First-principles data

With r2SCAN, we obtain for Sr₃Ni₂Ge₂H₃F (space group Imm2) a magnetic moment of 0.00 μB per atom.

With Boltzmann equation in r2SCAN+U, we obtain for Nd₃Ni₂Sb₃O₁₄ (space group C2) (temperature: 300) a mode-averaged phonon linewidth normalized by frequency at 300 K in r2SCAN with a Hubbard U correction of 2.3 % and a relative contribution of phonon coherences to the lattice thermal conductivity at 300 K (BTE, r2SCAN+U) of 9.73 %.

Calculations on Be₂BPN₄ (space group Pc) (temperature: 300) with r2SCAN yield a lattice contribution to the c-axis thermal conductivity at 300 K from Boltzmann transport theory at the r2SCAN level of 211.34 W m-1 K-1.

With G0W0 with the Bethe-Salpeter equation (from r2SCAN), we obtain for CaAuTiNbO₆ (space group R3) (remark: estimated for the indirect exciton, with the direct one at 2.83 eV) a calculated optical gap E_opt from G_0W_0 plus the Bethe-Salpeter equation of 2.53 eV.